Simulation summary

W(CO)6 adsorbate on the clean (100) surface of copper, intact molecule, surface coverage 0.99 nm^-2 / r2SCAN+rVV10 (remark: at best metastable, as a reacted form is lower in r2SCAN+rVV10) / adsorption-induced deformation energy of the surface: 0.00 eV / adsorbate distortion energy: 0.02 eV / adsorbate-surface interaction energy relative to the deformed fragments: -0.51 eV / nonlocal vdW term of the adsorption energy: -0.40 eV
wurtzite AlN with Mg on 16.7% of the cation sites and Ge on 16.7% of the cation sites, stress-free, one quasi-random Al32Mg8Ge8N48 cell, uniform polarization reversal through the layered hexagonal structure / PBEsol (remark: the same calculation in r2SCAN+rVV10 missed its lab check; real films switch at far lower fields) / intrinsic switching field from the maximum slope of the energy path, forward: 28.8 MV/cm / intrinsic coercive field from max. dE/dP along the path, backward switching: 28.5 MV/cm
SiO2 on (11-20)-oriented SiC (4H polytype), C atom (bonded to 3 Si at 1.77 to 1.78 Å; 2.0 Å from the defect's centre; 5.3 Å into the 4H-SiC from the interface) at a Si vacancy (charge -3; spin moment 1 μB; 5.3 Å into the 4H-SiC from the interface) in a stack / r2SCAN ΔSCF on HSE06 geometries (remark: atoms' shifts narrowly missed their lab check; one small model of the interface; the mean of any spin-split line) / C 1s BE shift (reference: mean peak position inside defect-free 4H-SiC): -3.04 eV
BN (F-43m), vacancy–Si defect pair (V_N–Si_B), charge -1, spin 1/2, about C1 symmetry, nucleus: N with 3 B at 1.54 to 1.56 Å and 1 Si at 1.89 Å, 4.03 Å from the atom with the most spin / r2SCAN on HSE06 geometries (remark: in a test radical the isotropic part was over 25% off the all-electron value) / isotropic hyperfine parameter A_iso of ¹⁴N: 16.2 MHz / ¹⁴N anisotropic hyperfine constant b (A∥ = a + 2b): 2.26 MHz